DFT results

Compound	Symmetry	Case	Method	Remark	Result
Hg3S2Se	I-4m2, tetragonal	-	PBEsol	-	lowest ω_opt(Γ) (< 0 if imaginary) 19.99 cm^-1
LiAgGa2S4	I-42m, tetragonal	+2.4% biaxial strain in the (001) plane, other dimensions held	PBEsol+D3	doubtful: the differences between the cells may be largely numerical noise or rounding	me* 0.22 mₑ
BN	-	sheet	PBEsol	-	electron affinity χ 1.25 eV
Pd5CoGeSi2	Amm2	-	PET-OMat-S (machine-learned potential)	-	heat of formation -0.55 eV per atom
InGaAl2P4	Pm, monoclinic	-0.75% uniaxial strain along [010]	r2SCAN	-	direction-averaged hole mass mh (harmonic mean) 0.399 mₑ; elastic strain energy 0.515 meV per atom; uniaxial tensile stress (negative in compression) -0.981 GPa
B2AsN	P-4m2, tetragonal	-	PET-OMAD-S (machine-learned potential)	-	lowest ω_opt(Γ) (< 0 if imaginary) 297.8 cm^-1
NbGeC2	P63mc, hexagonal	at 6 GPa	WC	doubtful	DOS at the Fermi level 0.408 states/eV per atom
YSiGeTaO8	I-4m2, tetragonal	-	HSE06	-	calculated minimum direct energy gap 5.249 eV